GaN (P63mc), Cr on Ga's site at the perfect basal screw dislocation, Burgers vector 1/3⟨11-20⟩, line along ⟨11-20⟩, core structure: shuffle set, in the middle of a six-membered ring, one defect per 12.7 Å of line by DFT-r2SCAN → Cr nearest-neighbour distance at the dislocation core (q = 0) 1.92 angstrom, Loewdin partial charge of the chromium atom at the dislocation core, for overall defect charge 0 1.28 e, m_Hirshfeld(Cr) at the dislocation core, q = 0 2.71 μ_B, distance of the lowest-energy site from the dislocation core centre, charge state 0 1.8 angstrom, excess Voronoi volume of its most stable site in the clean dislocation core, for charge state 0 2.1 %